First-principles data

crystal & space group & functional & result \\
\hline
TiICl2 & Amm2, No. 38 & r²SCAN+U+rVV10 & nearest neighbours (Ti–Cl) 2.42 Å; nearest neighbours (Ti–I) 2.79 Å \\
TlCaTeI & R3m, No. 160 & r²SCAN+rVV10 & nearest neighbours (Ca–Te) 3.12 Å; nearest neighbours (Ca–I) 3.21 Å; nearest neighbours (Tl–Te) 3.27 Å \\
C16H10Se4 & P21/c, No. 14 & r²SCAN+rVV10 & nearest neighbours (C–H) 1.08 Å; nearest neighbours (C–C) 1.35 Å; nearest neighbours (C–Se) 1.91 Å \\
NaLi2IBr2 & Cmc21 & r²SCAN+rVV10 & nearest neighbours (Li–Br) 2.49 Å; nearest neighbours (Li–I) 2.80 Å; nearest neighbours (Na–Br) 2.84 Å \\
Sr3Cu2Ga4 & C2/m & r2SCAN meta-GGA & nearest neighbours (Cu–Ga) 2.45 Å; nearest neighbours (Sr–Ga) 3.27 Å \\
BaHf4(PO4)6 & R-3 & r2SCAN meta-GGA & nearest neighbours (P–O) 1.52 Å; nearest neighbours (Hf–O) 2.02 Å; nearest neighbours (Ba–O) 2.75 Å \\
Mg2CdCl6 & C2/m, No. 12 & r²SCAN+rVV10 & nearest neighbours (Mg–Cl) 2.50 Å; nearest neighbours (Cd–Cl) 2.61 Å \\
CsNaB2Cl8 & P-3, No. 147 & r²SCAN+rVV10 & nearest neighbours (B–Cl) 1.86 Å; nearest neighbours (Na–Cl) 2.82 Å; nearest neighbours (Cs–Cl) 3.54 Å \\
Y2CoGeO6 & P21/c, No. 14 & r²SCAN+U & nearest neighbours (Ge–O) 1.89 Å; nearest neighbours (Co–O) 2.07 Å; nearest neighbours (Y–O) 2.24 Å \\
Ti4PdBi & C2/m & r2SCAN meta-GGA & nearest neighbours (Ti–Pd) 2.73 Å; nearest neighbours (Ti–Bi) 2.93 Å \\
Ti3Si & I4/mmm, No. 139 & r2SCAN meta-GGA & nearest neighbours (Ti–Si) 2.72 Å; nearest neighbours (Ti–Ti) 2.72 Å \\
KNa2POS3 & Cm, No. 8 & r2SCAN meta-GGA & nearest neighbours (P–O) 1.53 Å; nearest neighbours (P–S) 2.05 Å; nearest neighbours (Na–O) 2.32 Å; nearest neighbours (K–O) 2.95 Å \\